compound  symmetry  system  method  remark  result
tetragonal potassium sodium magnesium arsenide KNaMg2As2  P4mm  ε_biax = +3% in the (100) plane  DFT (PBEsol)  -  c-axis length 7.689 Å; crystal density 2.780 g cm⁻³; ⟨d_NN⟩ 2.907 Å; shortest Mg nearest-neighbour distance 2.682 Å; longest center-to-vertex distance in the Mg coordination polyhedron 2.760 Å; perpendicular strain ε_⊥ along the (100) normal -0.972 %
tetragonal Ag-In-Sn compound Ag6InSn  P4/mmm  ε_biax = -1% in the (100) plane  DFT (PBE)  -  c-axis length 8.442 Å; crystal density 9.562 g cm⁻³; ⟨d_NN⟩ 2.972 Å; shortest In nearest-neighbour distance 2.965 Å; longest center-to-vertex distance in the In coordination polyhedron 3.010 Å; perpendicular strain ε_⊥ along the (100) normal 1.576 %
tetragonal cesium rubidium tin bromide CsRbSn2Br6  P4/mmm  ε_biax = +2% in the (100) plane  DFT (r2SCAN)  -  c-axis length 23.79 Å; crystal density 3.787 g cm⁻³; ⟨d_NN⟩ 3.165 Å; shortest Br nearest-neighbour distance 2.899 Å; longest center-to-vertex distance in the Br coordination polyhedron 3.018 Å; perpendicular strain ε_⊥ along the (100) normal -0.562 %
trigonal chromium molybdenum nitride CrMoN2  P-3m1  ε_biax = -3% in the (10-10) plane  DFT (PBE)  doubtful  c-axis length 5.237 Å; crystal density 8.299 g cm⁻³; ⟨d_NN⟩ 2.039 Å; shortest N nearest-neighbour distance 2.006 Å; longest center-to-vertex distance in the N coordination polyhedron 2.144 Å; perpendicular strain ε_⊥ along the (10-10) normal 2.330 %